{"formula": "CdPt3O6", "sg": "Cmmm, orthorhombic", "case": "temp. 600 K", "xc": "r2SCAN", "frequency below which heat is carried (50%) [cm-1]": 64, "frequency below which heat is carried (90%) [cm-1]": 199}
{"formula": "BaPd(IO3)4", "sg": "P1, triclinic", "xc": "r2SCAN", "electronic permittivity": 3.88, "ionic permittivity": 4.71, "refractive index": 1.97, "birefringence": 0.317, "reflectance below the gap": 0.107, "electronic polarisability [Å³ per formula unit]": 35.6}